DFT results

[r2SCAN+rVV10] InAg₂CsBr₆ (#146): calculated direct band gap = 1.55 eV